At the r2SCAN level, cubic Ta in Im3̄m (sheared along [001] on (110), cell otherwise free to relax) (remark: past the first instability in r2SCAN) shows an energy increase ΔE relative to the unsheared crystal at 17.5% shear strain of 107.2 meV per atom, an energy increase ΔE relative to the unsheared crystal at 21% shear strain of 153.4 meV per atom, an energy increase ΔE relative to the unsheared crystal at 24.5% shear strain of 208.2 meV per atom, an energy increase ΔE relative to the unsheared crystal at 28% shear strain of 272.2 meV per atom, an energy increase ΔE relative to the unsheared crystal at 31.5% shear strain of 344.3 meV per atom and an energy increase ΔE relative to the unsheared crystal at 35% shear strain of 410.5 meV per atom.

According to r2SCAN, an ordered alloy with Si on 1 of 2 Ge sites in Ge in Fd-3m (neutral GeSi cell of symmetry F-43m, in shear on (111) along [11-2], other stresses relaxed) has an energy increase ΔE relative to the unsheared crystal at 1.4% shear strain of 0.7 meV per atom, an energy increase ΔE relative to the unsheared crystal at 3.5% shear strain of 4.4 meV per atom, an energy increase ΔE relative to the unsheared crystal at 7% shear strain of 17.0 meV per atom, an energy increase ΔE relative to the unsheared crystal at 10.5% shear strain of 36.8 meV per atom, an energy increase ΔE relative to the unsheared crystal at 14% shear strain of 62.6 meV per atom and an energy increase ΔE relative to the unsheared crystal at 17.5% shear strain of 93.1 meV per atom.

At the r2SCAN level, monoclinic HfO₂ in P2₁/c (monoclinic baddeleyite phase, a < b < c, β = 100°, [010] tension, all other stress components relaxed) shows a strain energy at 10.9% tensile strain of 116.6 meV per atom, a strain energy at 11.2% tensile strain of 123.4 meV per atom and a strain energy at 11.6% tensile strain of 129.2 meV per atom.

At the r2SCAN level, hexagonal B₂Zr in P6/mmm (structure type AlB₂, shear plane (0001), shear direction [21̄1̄0], other σij = 0) shows an energy increase ΔE relative to the unsheared crystal at 21% shear strain of 313.3 meV per atom.

According to r2SCAN, hexagonal NTa in P6̄m2 (WC prototype, isotropic in-plane tensile strain in (101̄0), out-of-plane dimension relaxed) has an elastic strain energy per atom under a biaxial strain of 12% of 585.1 meV per atom, an elastic strain energy per atom under a biaxial strain of 14% of 750.0 meV per atom, an elastic strain energy per atom under a biaxial strain of 16% of 919.5 meV per atom, an elastic strain energy per atom under a biaxial strain of 17% of 1004.1 meV per atom and an elastic strain energy per atom under a biaxial strain of 18% of 1085.4 meV per atom.

According to r2SCAN, cubic AsGa in F4̄3m (stretched equally in all directions within (111), thickness unconstrained) has an elastic strain energy per atom under a biaxial strain of 0.8% of 1.5 meV per atom, an elastic strain energy per atom under a biaxial strain of 2% of 9.2 meV per atom, an elastic strain energy per atom under a biaxial strain of 4% of 35.1 meV per atom, an elastic strain energy per atom under a biaxial strain of 6% of 74.9 meV per atom, an elastic strain energy per atom under a biaxial strain of 8% of 126.2 meV per atom and an elastic strain energy per atom under a biaxial strain of 10% of 186.7 meV per atom.

According to r2SCAN, cubic Al₂Pt in Fm3̄m (fluorite structure, uniaxial tension along [111], all other stress components relaxed) has a strain energy at 15% tensile strain of 121.5 meV per atom.

According to r2SCAN, cubic O₃SrTi in Pm3̄m (cubic perovskite structure, in tension along [100], other stresses relaxed) (remark: in r2SCAN the structure is unstable, or nearly so, even before it's strained) has a strain energy at 1% tensile strain of 1.1 meV per atom, a strain energy at 2.5% tensile strain of 6.4 meV per atom, a strain energy at 5% tensile strain of 23.6 meV per atom, a strain energy at 7.5% tensile strain of 48.8 meV per atom, a strain energy at 10% tensile strain of 80.1 meV per atom and a strain energy at 12.5% tensile strain of 115.8 meV per atom.

According to r2SCAN, Pd in Fm-3m (in tension along [110], other stresses relaxed) (remark: a lower, probably false magnetic state was set aside; run without spin, though a magnetic state lies lower at the highest stress) has a strain energy at 8.1% tensile strain of 17.0 meV per atom, a strain energy at 8.8% tensile strain of 19.0 meV per atom, a strain energy at 9.4% tensile strain of 21.0 meV per atom, a strain energy at 10% tensile strain of 23.1 meV per atom, a strain energy at 10.6% tensile strain of 25.1 meV per atom and a strain energy at 11.2% tensile strain of 27.1 meV per atom.

At the r2SCAN level, cubic Rh in Fm3̄m (under uniaxial compression along [111], all other stress components relaxed) (remark: run without spin, though a magnetic state lies lower at the highest stress; past the first instability in r2SCAN) shows an elastic strain energy per atom under a compressive strain of 17% of 729.9 meV per atom and an elastic strain energy per atom under a compressive strain of 18% of 796.1 meV per atom.

According to r2SCAN, Mo in Im-3m (in uniaxial strain normal to (110), lateral lattice held) has a strain energy at 18% tensile strain of 464.1 meV per atom.

At the r2SCAN level, cubic Cu in Fm3̄m ([210] tensile deformation with full transverse and shear relaxation) shows a strain energy at 10% tensile strain of 28.9 meV per atom.

At the r2SCAN level, cubic Al in Fm3̄m ([210] tensile deformation with full transverse and shear relaxation) shows a strain energy at 15% tensile strain of 71.4 meV per atom and a strain energy at 17.5% tensile strain of 86.6 meV per atom.

According to r2SCAN, cubic C in Fd3̄m ([211] tensile deformation with full transverse and shear relaxation) has a strain energy at 15% tensile strain of 326.2 meV per atom.

At the r2SCAN level, tetragonal MoSi₂ in I4/mmm (C11b phase, pure shear stress on the (001) plane in the [110] direction) shows an energy increase ΔE relative to the unsheared crystal at 1.4% shear strain of 1.7 meV per atom, an energy increase ΔE relative to the unsheared crystal at 3.5% shear strain of 10.9 meV per atom, an energy increase ΔE relative to the unsheared crystal at 7% shear strain of 43.2 meV per atom, an energy increase ΔE relative to the unsheared crystal at 10.5% shear strain of 95.7 meV per atom, an energy increase ΔE relative to the unsheared crystal at 14% shear strain of 166.0 meV per atom and an energy increase ΔE relative to the unsheared crystal at 17.5% shear strain of 251.8 meV per atom.

According to r2SCAN, cubic MgO in Fm3̄m ([110] tensile deformation with full transverse and shear relaxation) (remark: past the first instability in r2SCAN) has a strain energy at 17.5% tensile strain of 196.7 meV per atom, a strain energy at 20% tensile strain of 242.4 meV per atom, a strain energy at 22.5% tensile strain of 289.6 meV per atom, a strain energy at 25% tensile strain of 337.6 meV per atom, a strain energy at 27.5% tensile strain of 386.0 meV per atom and a strain energy at 30% tensile strain of 434.3 meV per atom.

According to r2SCAN, trigonal O₂Si in P3₁21 (α-quartz phase, sheared on the (101̄1) plane in the [1̄21̄0] direction, remaining stresses relaxed to zero) (remark: the indices depend on the axes' setting, which may be turned 180° about c from the usual one) has an energy increase ΔE relative to the unsheared crystal at 21% shear strain of 99.4 meV per atom, an energy increase ΔE relative to the unsheared crystal at 24.5% shear strain of 136.3 meV per atom, an energy increase ΔE relative to the unsheared crystal at 28% shear strain of 180.1 meV per atom, an energy increase ΔE relative to the unsheared crystal at 31.5% shear strain of 230.7 meV per atom, an energy increase ΔE relative to the unsheared crystal at 33.2% shear strain of 258.6 meV per atom and an energy increase ΔE relative to the unsheared crystal at 35% shear strain of 287.8 meV per atom.

According to r2SCAN, InP in F-43m (in uniaxial strain normal to (110), lateral lattice held) has a strain energy at 18% tensile strain of 229.4 meV per atom, a strain energy at 21% tensile strain of 292.9 meV per atom, a strain energy at 24% tensile strain of 358.1 meV per atom, a strain energy at 27% tensile strain of 423.7 meV per atom and a strain energy at 30% tensile strain of 488.4 meV per atom.

At the r2SCAN level, CeO2 in Fm-3m (fluorite-type structure, in shear on (111) along [11-2], other stresses relaxed) (remark: past the first instability in r2SCAN) shows an energy increase ΔE relative to the unsheared crystal at 21% shear strain of 136.1 meV per atom, an energy increase ΔE relative to the unsheared crystal at 24.5% shear strain of 177.5 meV per atom, an energy increase ΔE relative to the unsheared crystal at 28% shear strain of 219.9 meV per atom, an energy increase ΔE relative to the unsheared crystal at 31.5% shear strain of 259.2 meV per atom and an energy increase ΔE relative to the unsheared crystal at 35% shear strain of 285.3 meV per atom.

According to r2SCAN, cubic CSi in F4̄3m (sheared along [11̄0] on (111), cell otherwise free to relax) has an energy increase ΔE relative to the unsheared crystal at 42% shear strain of 687.9 meV per atom.

At the r2SCAN level, AlN in P63mc (wurtzite structure, in tension along [2-1-13], other stresses relaxed) shows a strain energy at 1% tensile strain of 1.0 meV per atom, a strain energy at 2.5% tensile strain of 6.3 meV per atom, a strain energy at 5% tensile strain of 24.6 meV per atom, a strain energy at 7.5% tensile strain of 54.0 meV per atom, a strain energy at 10% tensile strain of 93.1 meV per atom and a strain energy at 12.5% tensile strain of 140.8 meV per atom.

According to r2SCAN, W in Im-3m (in biaxial tension in (111), equal strains in the plane, free along its normal) (remark: past the first instability in r2SCAN) has an elastic strain energy per atom under a biaxial strain of 24% of 1999.5 meV per atom.

According to r2SCAN, monoclinic Ga₂O₃ in C2/m (isostructural with β-Ga2O3, b < c < a setting, β = 104°, [010] compressive loading, remaining stresses relaxed to zero) has an elastic strain energy per atom under a compressive strain of 0.8% of 0.6 meV per atom, an elastic strain energy per atom under a compressive strain of 2% of 3.9 meV per atom, an elastic strain energy per atom under a compressive strain of 4% of 16.4 meV per atom, an elastic strain energy per atom under a compressive strain of 6% of 38.5 meV per atom, an elastic strain energy per atom under a compressive strain of 8% of 71.4 meV per atom and an elastic strain energy per atom under a compressive strain of 10% of 116.4 meV per atom.

According to r²SCAN+rVV10, hexagonal MoS₂ in P6₃/mmc (2H, tensile loading ∥ [21̄1̄0], uniaxial stress state) (remark: the structure may change to another form before the highest stress) has a strain energy at 20% tensile strain of 264.2 meV per atom, a strain energy at 22.5% tensile strain of 308.6 meV per atom and a strain energy at 25% tensile strain of 350.9 meV per atom.